Simulation summary

Formula  Space group  Case  Functional  Computed band-gap energy [eV]  experiment
Li₅AsS₄Br₂  Amm2  -  HSE  3.27  -
BiSn2Se2Br3  Cmc21  -  DD-RSH-CAM with spin-orbit coupling  1.53  -
Ca2La2N3I  R-3m  no spin  HSE  1.71  -
CsK₂P  Fm3̄m  -  r²SCAN  1.80  -
RbMn₂F₈  P2/m  -  r²SCAN+U  1.08  -
K2CrCl4  Cmce  -  r²SCAN+U+rVV10  1.16  -
CsPt₂Ga₂  I4/mmm  -  r²SCAN  0.00  -
LiPaO₃  R3c  -  HSE  5.18  -
Cs5I4Cl  R-3m  -  GGA-PBE  3.88  -
TlBI₄  I4₁/amd  -  r²SCAN  2.75  -
LuTaO4  P4/nbm  -  r²SCAN  2.01  -
Hf2NbB4N  P63/mmc  -  r²SCAN  0.00  -
Ru2CrSb  Fm-3m  -  r²SCAN  0.00  -
Hg3TeBr6  P1  -  HSE  1.78  -
aluminium phosphate  P2₁  -  HSE  7.43  AlPO4 (phase not stated): optical gap = 8.1 eV
PdSiS  Pca2₁  -  r²SCAN  0.61  -
LiAlC  Pnma  -  DD-r²SCANH  2.03  -
Cs₂CuGaCl₆  R3m  -  r²SCAN+rVV10  1.09  -
Sr2BiH  P4/mmm  -  HSE  0.37  -
PtSnS  Pca2₁  -  HSE  1.04  -
cesium hydride  P6/mmm  -  HSE  1.72  CsH (Fm-3m): band gap = 4.4 eV (at zero pressure)
Li₆TlNbO₆  R3̄m  -  HSE  4.58  -
KAuS  Cmcm  -  GW (G0W0 from HSE06)  3.86  -
elpasolite Cs₂NaLuF₆  -  -  DD-r²SCANH with spin-orbit coupling  12.35  -